{"formula": "N on O's site in amorphous InGaZnO4 of low density (5.24 g/cm³)", "xc": "r²SCAN", "remark": "a learned potential made the glass; not checked against measurements, and a related check on crystals missed; a single hole may be bound too weakly", "standard deviation over sites of the transition level (+1/0) [eV]": 0.34, "standard deviation over sites of the transition level (0/-1) [eV]": 0.30, "standard deviation over sites of the transition level above valence band (+1/0) [eV]": 0.34, "standard deviation over sites of the transition level above valence band (0/-1) [eV]": 0.31}
{"formula": "a-In-Ga-Zn-O (In:Ga:Zn = 4:1:1) containing an O_i defect", "xc": "DD-PBE0", "remark": "a learned potential made the glass; not checked against measurements, and a related check on crystals missed", "standard deviation over sites of the transition level (0/-2) [eV]": 0.25, "standard deviation over sites of the transition level above valence band (0/-2) [eV]": 0.23}